{"formula": "ordered Sn1.5GeSi0.5N4", "sg": "R3m", "case": "+1% uniaxial deformation along [1-100]", "xc": "HSE06", "calculated minimum direct band gap [eV]": 1.956, "hole conductivity effective mass (directional harmonic mean) [m_e]": 0.646, "strain energy per atom [meV atom⁻¹]": 1.270, "uniaxial normal stress (compression negative) [GPa]": 3.842}
{"formula": "ordered Cu2ZnSn0.5Ge0.5Se4", "sg": "C2", "case": "at 0.5 gigapascals", "xc": "r²SCAN", "calculated minimum direct band gap [eV]": 0.176}
{"formula": "CGa4Cl6O", "sg": "R3m", "xc": "HSE06", "calculated minimum direct band gap [eV]": 3.666}
{"formula": "BeCdSeTe", "sg": "P-4m2", "xc": "HLE17", "calculated minimum direct band gap [eV]": 1.928}
{"formula": "Li5NBr2", "sg": "Immm", "xc": "PBEsol+D3(BJ)", "calculated minimum direct band gap [eV]": 2.500}
{"formula": "C6Cl6", "sg": "P21/c", "xc": "rVV10", "calculated minimum direct band gap [eV]": 3.089}
{"formula": "SrYAgSe3", "sg": "Cmcm", "xc": "r²SCAN", "calculated minimum direct band gap [eV]": 1.988}
{"formula": "SbN9", "sg": "R-3", "case": "at 1 gigapascals", "xc": "HSE06+D3", "calculated minimum direct band gap [eV]": 3.756, "median of the optical transition energies [eV]": 7.079}
{"formula": "ZnHg2S2Se", "sg": "C2", "xc": "HSE06", "calculated minimum direct band gap [eV]": 1.834}
{"formula": "Al2SSe2", "sg": "I41md", "case": "-1.2% uniaxial deformation along [110]", "xc": "PBE0", "calculated minimum direct band gap [eV]": 4.273}
{"formula": "Pb2AlNbO6", "sg": "Fm-3m", "case": "+2.4% uniaxial deformation along [110]", "xc": "GLLB-SC", "calculated minimum direct band gap [eV]": 4.218}
{"formula": "ZnSc3AsTe4", "sg": "P1", "xc": "r²SCAN", "calculated minimum direct band gap [eV]": 1.807}